DFT results

With r2SCAN meta-GGA, we obtain for Ti3Ru5B2 (P4/mbm) a shear modulus of 129 GPa and a modulus of elasticity in tension of 332 GPa.
Calculations on RaTcO3 (P63/mmc) with r2SCAN meta-GGA yield an enthalpy of formation of -2.33 eV/atom.
With r2SCAN meta-GGA, we obtain for GdAuO₃ (Pnma, orthorhombic) an enthalpy of formation of -1.94 eV/atom.
Calculations on CoAsS (Pbca, orthorhombic) with r2SCAN meta-GGA yield an enthalpy of formation of -0.46 eV/atom.